Computed values

When orthorhombic black P (calculated at 600 K) is calculated with r2SCAN+rVV10, the median free path (heat carriers) is 42 nm, the median speed (heat carriers) is 3.5 km/s and the median lifetime (heat carriers) is 9.5 ps.

We ran HSE06 + spin-orbit coupling on electrons in Pt2S3 in R-3m and found that its Seebeck coefficient at 600 K (doping 1e+18 per cm³) is 10 μV/K, its Seebeck coefficient at 600 K (doping 1e+19 per cm³) is 10 μV/K, its Seebeck coefficient at 600 K (doping 1e+20 per cm³) is 10 μV/K and its Seebeck coefficient at 600 K (doping 1e+21 per cm³) is 12 μV/K.

We ran r2SCAN+rVV10 on BaSrMgAs2 in Cmc21, no. 36 and found that its mean on site force constant (Ba) is 61 N/m, its mean on site force constant (Sr) is 82 N/m, its mean on site force constant (Mg) is 80 N/m and its mean on site force constant (As) is 86 N/m.

We ran r2SCAN on Ir (calculated at 300 K) and found that its frequency below which heat is carried (50%) is 121 cm-1 and its frequency below which heat is carried (90%) is 153 cm-1.

When n-type carriers in defect chalcopyrite CdGa2Te4 in I-4, no. 82 is calculated with HSE06 + spin-orbit coupling, the Seebeck coefficient at 600 K (doping 1e+18 per cm³) is -565 μV/K, the Seebeck coefficient at 600 K (doping 1e+19 per cm³) is -370 μV/K, the Seebeck coefficient at 600 K (doping 1e+20 per cm³) is -194 μV/K and the Seebeck coefficient at 600 K (doping 1e+21 per cm³) is -84 μV/K.

When Ba2SiO2S2 in P21/m, no. 11 (calculated at 300 K) is calculated with r2SCAN, the lattice thermal conductivity within one 100 nm grain (a) is 1.2 W/(m K), the lattice thermal conductivity within one 100 nm grain (b) is 2.4 W/(m K) and the lattice thermal conductivity within one 100 nm grain (c) is 1.3 W/(m K).

We ran r2SCAN on NaSiBO4 in P63, no. 173 (remark: signs depend on the cell's orientation) and found that its piezoelectric strain coefficient (d14) is 1.2 pC/N, its piezoelectric strain coefficient (d15) is 1.2 pC/N, its piezoelectric strain coefficient (d31) is 0.6 pC/N and its piezoelectric strain coefficient (d33) is -3.0 pC/N.

We ran r2SCAN+U on VP2O7 in Fdd2, no. 43 and found that its vibrational free energy (50 K) is 99 meV/atom, its vibrational free energy (100 K) is 98 meV/atom, its vibrational free energy (200 K) is 90 meV/atom, its vibrational free energy (298 K) is 77 meV/atom, its vibrational free energy (600 K) is 7 meV/atom and its vibrational free energy (1000 K) is -137 meV/atom.